Calculated properties

## low-density a-InGaZnO4 (ρ = 5.24 g/cm³), Zn atom (bonded to 3 O; to 4 O without the defect; 1.62 Å from the defect) at an O vacancy (charge 0; the missing O was bonded to 1 Ga and 2 Zn; nearest metals Ga at 1.4 Å, Zn at 1.6 Å, Zn at 2.4 Å, Zn at 3.2 Å and In at 3.5 Å)
r2SCAN meta-GGA results
remark: not checked against measurements; a learned potential made the glass; with the core hole its sign may differ
Zn 1s binding energy shift in the initial-state approximation, relative to the Zn mean in the pristine film: 0.35 eV
initial-state ΔBE(Zn 1s) vs. the same atom without the defect: 0.79 eV

## In-Ga-Zn oxide (amorphous, 1:3:2 metal atomic ratio), Zn atom (bonded to 4 O; 2.93 Å from the defect) at interstitial H (charge +1; as a hydroxyl; nearest metals Ga at 2.4 Å, Zn at 2.5 Å, Zn at 2.8 Å, Zn at 2.9 Å and Zn at 2.9 Å)
r2SCAN meta-GGA results
remark: not checked against measurements; a learned potential made the glass; without the cell's charged background, about 0.2 eV higher per unit of positive charge; with the core hole its sign may differ
Zn 1s binding energy shift in the initial-state approximation, relative to the Zn mean in the pristine film: 0.03 eV
initial-state ΔBE(Zn 1s) vs. the same atom without the defect: 0.20 eV

## In-Ga-Zn oxide (amorphous, 1:3:6 metal atomic ratio), Zn atom (bonded to 3 O; to 4 O without the defect; 2.36 Å from the defect) at interstitial H (charge -1; as a hydroxyl; nearest metals Ga at 2.3 Å, Zn at 2.4 Å, Zn at 2.5 Å, Zn at 2.6 Å and Zn at 2.6 Å)
r2SCAN meta-GGA results
remark: not checked against measurements; a learned potential made the glass; metals trap two of the electrons, and in HSE06 such forms are almost never as stable as charge +1; includes a lasting rearrangement of the glass; without the cell's charged background, about 0.2 eV higher per unit of positive charge; with the core hole its sign may differ
Zn 1s binding energy shift in the initial-state approximation, relative to the Zn mean in the pristine film: 0.38 eV
initial-state ΔBE(Zn 1s) vs. the same atom without the defect: 0.33 eV

## a-In-Zn-O (cation ratio In:Zn = 1:5), Zn atom (bonded to 4 O; 3.61 Å from the defect) at interstitial H (charge -1; as a hydroxyl; nearest metals Zn at 2.3 Å, Zn at 2.4 Å, Zn at 2.4 Å, Zn at 2.5 Å and In at 2.8 Å)
r2SCAN meta-GGA results
remark: not checked against measurements; a learned potential made the glass; it may ionize in a larger cell; metals trap two of the electrons, and in HSE06 such forms are almost never as stable as charge +1; without the cell's charged background, about 0.2 eV higher per unit of positive charge; with the core hole its sign may differ
Zn 1s binding energy shift in the initial-state approximation, relative to the Zn mean in the pristine film: 0.58 eV
initial-state ΔBE(Zn 1s) vs. the same atom without the defect: -0.02 eV

## In-Ga-Zn oxide (amorphous, 2:1:2 metal atomic ratio), Zn atom (bonded to 4 O; 3.90 Å from the defect) at an O vacancy holding one H (charge -1; as H on metal; the missing O was bonded to 2 In and 2 Zn; nearest metals In at 2.2 Å, In at 2.2 Å, Zn at 2.5 Å, Zn at 2.9 Å and Zn at 3.0 Å)
r2SCAN meta-GGA results
remark: not checked against measurements; a learned potential made the glass; it may ionize in a larger cell; metals trap two of the electrons, and in HSE06 such forms are almost never as stable as charge +1; includes a lasting rearrangement of the glass; without the cell's charged background, about 0.2 eV higher per unit of positive charge; with the core hole its sign may differ
Zn 1s binding energy shift in the initial-state approximation, relative to the Zn mean in the pristine film: -0.16 eV
initial-state ΔBE(Zn 1s) vs. the same atom without the defect: 0.30 eV

## In-Ga-Zn oxide (amorphous, 4:2:3 metal atomic ratio), Zn atom (bonded to 5 O; 3.49 Å from the defect) at interstitial H (charge -1; as H on metal; nearest metals In at 1.9 Å, In at 1.9 Å, Zn at 3.5 Å, Zn at 3.5 Å and In at 3.6 Å)
r2SCAN meta-GGA results
remark: not checked against measurements; a learned potential made the glass; usually not the lowest form at this charge; includes a lasting rearrangement of the glass; without the cell's charged background, about 0.2 eV higher per unit of positive charge; with the core hole its sign may differ
Zn 1s binding energy shift in the initial-state approximation, relative to the Zn mean in the pristine film: 0.01 eV
initial-state ΔBE(Zn 1s) vs. the same atom without the defect: -0.07 eV

## In-Ga-Zn oxide (amorphous, 1:2:1 metal atomic ratio), Zn atom (bonded to 4 O; to 5 O without the defect; 2.43 Å from the defect) at interstitial H (charge +1; as a hydroxyl; nearest metals Zn at 2.4 Å, In at 2.6 Å, In at 2.6 Å, Ga at 2.9 Å and Ga at 3.0 Å)
r2SCAN meta-GGA results
remark: not checked against measurements; a learned potential made the glass; without the cell's charged background, about 0.2 eV higher per unit of positive charge; with the core hole its sign may differ
Zn 1s binding energy shift in the initial-state approximation, relative to the Zn mean in the pristine film: 0.20 eV
initial-state ΔBE(Zn 1s) vs. the same atom without the defect: 0.32 eV

## a-Ga-Zn-O (cation ratio Ga:Zn = 1:2), Zn atom (bonded to 5 O; 3.68 Å from the defect) at interstitial H (charge +1; as a hydroxyl; nearest metals Ga at 2.4 Å, Zn at 2.5 Å, Zn at 2.5 Å, Zn at 2.6 Å and Zn at 2.8 Å)
r2SCAN meta-GGA results
remark: not checked against measurements; a learned potential made the glass; includes a lasting rearrangement of the glass; without the cell's charged background, about 0.2 eV higher per unit of positive charge; with the core hole its sign may differ
Zn 1s binding energy shift in the initial-state approximation, relative to the Zn mean in the pristine film: 0.14 eV
initial-state ΔBE(Zn 1s) vs. the same atom without the defect: 0.15 eV

## a-In-Zn-O (cation ratio In:Zn = 1:1), Zn atom (bonded to 4 O; 3.43 Å from the defect) at interstitial H (charge -1; as a hydroxyl; nearest metals Zn at 2.4 Å, Zn at 2.4 Å, Zn at 2.5 Å, In at 2.7 Å and In at 3.0 Å)
r2SCAN meta-GGA results
remark: not checked against measurements; a learned potential made the glass; it may ionize in a larger cell; metals trap two of the electrons, and in HSE06 such forms are almost never as stable as charge +1; without the cell's charged background, about 0.2 eV higher per unit of positive charge; with the core hole its sign may differ
Zn 1s binding energy shift in the initial-state approximation, relative to the Zn mean in the pristine film: 0.00 eV
initial-state ΔBE(Zn 1s) vs. the same atom without the defect: -0.16 eV

## In-Ga-Zn oxide (amorphous, 1:4:1 metal atomic ratio), Zn atom (bonded to 4 O; 2.91 Å from the defect) at an O vacancy holding one H (charge -1; as H on metal; the missing O was bonded to 1 In and 2 Ga; nearest metals Ga at 1.5 Å, In at 1.6 Å, Ga at 2.3 Å, Ga at 3.3 Å and Zn at 3.6 Å)
r2SCAN meta-GGA results
remark: not checked against measurements; a learned potential made the glass; metals trap two of the electrons, and in HSE06 such forms are almost never as stable as charge +1; without the cell's charged background, about 0.2 eV higher per unit of positive charge; with the core hole its sign may differ
Zn 1s binding energy shift in the initial-state approximation, relative to the Zn mean in the pristine film: -0.18 eV
initial-state ΔBE(Zn 1s) vs. the same atom without the defect: 0.06 eV

## a-Ga-Zn-O (cation ratio Ga:Zn = 2:1), Zn atom (bonded to 4 O; 2.79 Å from the defect) at interstitial H (charge -1; as a hydroxyl; nearest metals Zn at 2.4 Å, Zn at 2.5 Å, Zn at 2.6 Å, Zn at 2.8 Å and Ga at 2.8 Å)
r2SCAN meta-GGA results
remark: not checked against measurements; a learned potential made the glass; metals trap two of the electrons, and in HSE06 such forms are almost never as stable as charge +1; includes a lasting rearrangement of the glass; without the cell's charged background, about 0.2 eV higher per unit of positive charge; with the core hole its sign may differ
Zn 1s binding energy shift in the initial-state approximation, relative to the Zn mean in the pristine film: -0.20 eV
initial-state ΔBE(Zn 1s) vs. the same atom without the defect: 0.04 eV

## In-Ga-Zn oxide (amorphous, 2:1:1 metal atomic ratio), Zn atom (bonded to 3 O; to 4 O without the defect; 2.71 Å from the defect) at interstitial H (charge -1; as a hydroxyl; nearest metals In at 2.5 Å, In at 2.7 Å, Zn at 2.7 Å, In at 2.8 Å and Ga at 3.0 Å)
r2SCAN meta-GGA results
remark: not checked against measurements; a learned potential made the glass; metals trap two of the electrons, and in HSE06 such forms are almost never as stable as charge +1; includes a lasting rearrangement of the glass; without the cell's charged background, about 0.2 eV higher per unit of positive charge; with the core hole its sign may differ
Zn 1s binding energy shift in the initial-state approximation, relative to the Zn mean in the pristine film: 1.26 eV
initial-state ΔBE(Zn 1s) vs. the same atom without the defect: 1.26 eV

## a-Ga-Zn-O (cation ratio Ga:Zn = 1:1), Zn atom (bonded to 4 O; 3.00 Å from the defect) at interstitial H (charge -1; as H on metal; nearest metals Zn at 1.7 Å, Zn at 1.9 Å, Zn at 2.3 Å, Zn at 2.8 Å and Zn at 3.0 Å)
r2SCAN meta-GGA results
remark: not checked against measurements; a learned potential made the glass; usually not the lowest form at this charge; includes a lasting rearrangement of the glass; without the cell's charged background, about 0.2 eV higher per unit of positive charge; with the core hole its sign may differ
Zn 1s binding energy shift in the initial-state approximation, relative to the Zn mean in the pristine film: -0.22 eV
initial-state ΔBE(Zn 1s) vs. the same atom without the defect: -0.03 eV

## In-Ga-Zn oxide (amorphous, 3:1:2 metal atomic ratio), Zn atom (bonded to 4 O; 3.72 Å from the defect) at an O vacancy (charge 0; the missing O was bonded to 1 In, 1 Ga and 2 Zn; nearest metals Ga at 1.8 Å, Zn at 1.9 Å, Zn at 2.4 Å, In at 2.5 Å and In at 3.4 Å)
r2SCAN meta-GGA results
remark: not checked against measurements; a learned potential made the glass; with the core hole its sign may differ
Zn 1s binding energy shift in the initial-state approximation, relative to the Zn mean in the pristine film: 0.12 eV
initial-state ΔBE(Zn 1s) vs. the same atom without the defect: 0.10 eV

## a-In-Zn-O (cation ratio In:Zn = 1:3), Zn atom (bonded to 3 O; to 4 O without the defect; 2.43 Å from the defect) at an O vacancy (charge +2; the missing O was bonded to 4 Zn; nearest metals Zn at 2.4 Å, Zn at 2.5 Å, Zn at 2.5 Å, Zn at 2.6 Å and Zn at 2.8 Å)
r2SCAN meta-GGA results
remark: not checked against measurements; a learned potential made the glass; without the cell's charged background, about 0.2 eV higher per unit of positive charge; with the core hole its sign may differ
Zn 1s binding energy shift in the initial-state approximation, relative to the Zn mean in the pristine film: 0.77 eV
initial-state ΔBE(Zn 1s) vs. the same atom without the defect: 0.88 eV

## In-Ga-Zn oxide (amorphous, 1:1:4 metal atomic ratio), Zn atom (bonded to 4 O; 3.75 Å from the defect) at interstitial H (charge -1; as H on metal; nearest metals Zn at 1.7 Å, In at 1.9 Å, Zn at 2.5 Å, In at 2.9 Å and Zn at 3.2 Å)
r2SCAN meta-GGA results
remark: not checked against measurements; a learned potential made the glass; usually not the lowest form at this charge; without the cell's charged background, about 0.2 eV higher per unit of positive charge; with the core hole its sign may differ
Zn 1s binding energy shift in the initial-state approximation, relative to the Zn mean in the pristine film: -0.46 eV
initial-state ΔBE(Zn 1s) vs. the same atom without the defect: -0.18 eV

## amorphous In-Ga-Zn oxide (In:Ga:Zn = 1:1:2), Zn atom (with a share of the trapped electrons; neighbours O at 1.95, 2.03 and 2.03 Å; nearest metal Zn at 2.40 Å; 1.72 Å from the defect) at an O vacancy (charge 0; the missing O was bonded to 1 In, 1 Ga and 2 Zn; nearest metals Zn at 1.6 Å, Zn at 1.7 Å, In at 2.1 Å, Ga at 2.9 Å and Ga at 3.7 Å)
r2SCAN meta-GGA results
remark: not checked against measurements; a learned potential made the glass; includes a lasting rearrangement of the glass; with the core hole its sign may differ
Zn 1s binding energy shift in the initial-state approximation, relative to the Zn mean in the pristine film: 0.34 eV
initial-state ΔBE(Zn 1s) vs. the same atom without the defect: 0.39 eV

## In-Ga-Zn oxide (amorphous, 2:1:3 metal atomic ratio), Zn atom (bonded to 4 O; 3.39 Å from the defect) at interstitial H (charge -1; as H on metal; nearest metals Ga at 1.6 Å, Ga at 2.0 Å, Zn at 2.6 Å, Zn at 3.1 Å and In at 3.3 Å)
r2SCAN meta-GGA results
remark: not checked against measurements; a learned potential made the glass; usually not the lowest form at this charge; without the cell's charged background, about 0.2 eV higher per unit of positive charge; with the core hole its sign may differ
Zn 1s binding energy shift in the initial-state approximation, relative to the Zn mean in the pristine film: 0.07 eV
initial-state ΔBE(Zn 1s) vs. the same atom without the defect: -0.13 eV

## amorphous Ga-Zn oxide (Ga:Zn = 1:5), Zn atom (bonded to 4 O; 2.60 Å from the defect) at interstitial H (charge -1; as a hydroxyl; nearest metals Zn at 2.5 Å, Zn at 2.5 Å, Zn at 2.6 Å, Zn at 2.6 Å and Zn at 3.1 Å)
r2SCAN meta-GGA results
remark: not checked against measurements; a learned potential made the glass; metals trap two of the electrons, and in HSE06 such forms are almost never as stable as charge +1; includes a lasting rearrangement of the glass; without the cell's charged background, about 0.2 eV higher per unit of positive charge; with the core hole its sign may differ
Zn 1s binding energy shift in the initial-state approximation, relative to the Zn mean in the pristine film: 0.42 eV
initial-state ΔBE(Zn 1s) vs. the same atom without the defect: 0.35 eV

## In-Ga-Zn oxide (amorphous, 10:1:1 metal atomic ratio), Zn atom (bonded to 4 O; 3.91 Å from the defect) at an O vacancy holding one H (charge -1; as H on metal; the missing O was bonded to 2 In and 1 Ga; nearest metals Ga at 2.0 Å, In at 2.7 Å, In at 3.0 Å, In at 3.1 Å and In at 3.4 Å)
r2SCAN meta-GGA results
remark: not checked against measurements; a learned potential made the glass; it may ionize in a larger cell; metals trap two of the electrons, and in HSE06 such forms are almost never as stable as charge +1; includes a lasting rearrangement of the glass; without the cell's charged background, about 0.2 eV higher per unit of positive charge; with the core hole its sign may differ
Zn 1s binding energy shift in the initial-state approximation, relative to the Zn mean in the pristine film: -0.30 eV
initial-state ΔBE(Zn 1s) vs. the same atom without the defect: -0.30 eV

## In-Ga-Zn oxide (amorphous, 2:2:1 metal atomic ratio), Zn atom (with a share of the trapped electrons; neighbours O at 2.02, 2.09 and 2.22 Å; nearest metal Zn at 2.50 Å; 5.04 Å from the defect) at interstitial H (charge -1; as a hydroxyl; nearest metals Ga at 2.4 Å, Zn at 2.6 Å, Zn at 2.6 Å, In at 2.8 Å and Ga at 2.9 Å)
r2SCAN meta-GGA results
remark: not checked against measurements; a learned potential made the glass; it may ionize in a larger cell; metals trap two of the electrons, and in HSE06 such forms are almost never as stable as charge +1; without the cell's charged background, about 0.2 eV higher per unit of positive charge; with the core hole its sign may differ
Zn 1s binding energy shift in the initial-state approximation, relative to the Zn mean in the pristine film: 0.63 eV
initial-state ΔBE(Zn 1s) vs. the same atom without the defect: -0.08 eV